First-principles data

| Crystal | Symmetry | Theory | Remark | Result | experimental value |
|---|---|---|---|---|---|
| LaWN$_3$ | Cmcm | r²SCAN | - | atomic volume 17 Å³/atom | - |
| La$_2$MnGeO$_6$ | R-3 | r2SCAN+U | - | maximum local magnetic moment 4.18 Bohr magnetons; volume magnetization μ$_{0M}$ 0.00 T; energetic preference for ferromagnetism over the lowest-lying alternative ordering -12 meV per magnetic atom | - |
| γ-InSe | R3m | vdW-DF3-opt2 | - | atomic volume 30 Å³/atom | - |
| RbBH4 | Fm-3m | r2SCAN+rVV10 | - | net magnetization 0.0 Bohr magnetons per atom | - |
| beta-PdBi$_2$ | - | r2SCAN+rVV10 | - | mass per unit volume 11.79 g/cm³; E$_{hull}$ (compound itself excluded from the hull) 49 meV atom⁻¹; energy of cohesion 3.35 eV per atom; electronic density of states at the Fermi level N(E$_F$) 0.42 per eV per atom | density 11.87 g/cm³ (β, X-ray density) |
| Cr$_2$O$_5$ | C2/c | r²SCAN | - | formation energy per atom -1.9 eV per atom | - |
| Na2WTcO6 | R3 | r²SCAN | - | mass per unit volume 5.61 g/cm³; E$_{hull}$ (compound itself excluded from the hull) 73 meV atom⁻¹; energy of cohesion 5.41 eV per atom | - |
| PbPdBr$_6$ | R-3 | HSE06 | - | calculated band gap E$_g$ 1.2 eV | - |
| MgAg$_2$Sn | Pmma | PBE | - | shear modulus 19 GPa; Young's modulus 52 GPa | - |
| CsNaSe | P4/nmm | r²SCAN | - | shear modulus 9.8 GPa; Young's modulus 25 GPa | - |
| Pb$_2$Fe$_2$O$_5$ | P4mm | r2SCAN+U | - | net magnetization 0.0 Bohr magnetons per atom | - |
| Li2CrSiO4 | P-42c | r2SCAN+U | - | net magnetization 0.0 Bohr magnetons per atom | - |
| Be$_2$Al$_2$Se$_5$ | C2 | r2SCAN+rVV10 | - | atomic volume 21 Å³/atom | - |
| FePtBe2 | I4/mmm | r²SCAN | - | maximum local magnetic moment 2.68 Bohr magnetons; volume magnetization μ$_{0M}$ 0.00 T; magnitude of the spin polarization at the Fermi level 0.0 %; energetic preference for ferromagnetism over the lowest-lying alternative ordering -28.1 meV per magnetic atom | - |
| Ba$_2$RhNbO$_6$ | P4/mmm | r²SCAN | - | calculated band gap E$_g$ 0.0 eV | - |
| K$_2$ScCrF$_6$ | Fm-3m | r2SCAN+U | the magnetic order is undecided | net magnetization 0.5 Bohr magnetons per atom | - |